Simulation summary

Formula; Symmetry; Theory; Remark; ΔH_mix relative to In3Al3P5Bi (Cm) and In3Ga3P5Bi (Cm) [meV/atom]
In3Al2GaP5Bi; Cm; MS-PBEl; doubtful: it includes the strain energy of another functional's geometry; 1.631